Calculated properties

1. NbSn [Cmcm]: r2SCAN meta-GGA ΔEf -0.1 eV/atom